Ca2Ru2O7 (Fd-3m); DFT-r2SCAN; gain of a non-collinear order over the lowest collinear one 0.0 meV per magnetic atom; gain of a non-collinear order with the crystal held 0.0 meV per magnetic atom; gain of a non-coplanar order over the lowest flat or collinear one 0.0 meV per magnetic atom; gain of the lowest order found, collinear or not, over the try's own 0.0 meV per magnetic atom; net moment per magnetic atom with spins free to turn 0.00 μB; magnetisation with spins free to turn 0.00 T
MnIr2 (Immm); DFT-r2SCAN; gain of a non-collinear order over the lowest collinear one 9.0 meV per magnetic atom; gain of a non-collinear order with the crystal held 15.6 meV per magnetic atom; gain of a non-coplanar order over the lowest flat or collinear one 0.0 meV per magnetic atom; gain of the lowest order found, collinear or not, over the try's own 44.1 meV per magnetic atom; angle between the nearest spins that lie on no one line 120 °; net moment per magnetic atom with spins free to turn 0.00 μB
MnIr5 (C2/m); DFT-r2SCAN; gain of a non-collinear order over the lowest collinear one 18.1 meV per magnetic atom; gain of a non-collinear order with the crystal held 17.4 meV per magnetic atom; gain of a non-coplanar order over the lowest flat or collinear one 0.0 meV per magnetic atom; gain of the lowest order found, collinear or not, over the try's own 42.9 meV per magnetic atom; angle between the nearest spins that lie on no one line 120 °; net moment per magnetic atom with spins free to turn 0.00 μB
DyMnO3 (P63cm); DFT-r2SCAN; gain of a non-collinear order over the lowest collinear one 5.6 meV per magnetic atom; gain of a non-collinear order with the crystal held 5.6 meV per magnetic atom; gain of a non-coplanar order over the lowest flat or collinear one 0.0 meV per magnetic atom; gain of the lowest order found, collinear or not, over the try's own 5.6 meV per magnetic atom; angle between the nearest spins that lie on no one line 120 °; lead of the lowest order, collinear or not, over parallel spins 46 meV per magnetic atom
FeN2 (Pnnm); DFT-r2SCAN; gain of a non-collinear order over the lowest collinear one 0.0 meV per magnetic atom; gain of a non-collinear order with the crystal held 0.0 meV per magnetic atom; gain of a non-coplanar order over the lowest flat or collinear one 0.0 meV per magnetic atom; gain of the lowest order found, collinear or not, over the try's own 0.0 meV per magnetic atom; net moment per magnetic atom with spins free to turn 1.88 μB; magnetisation with spins free to turn 0.91 T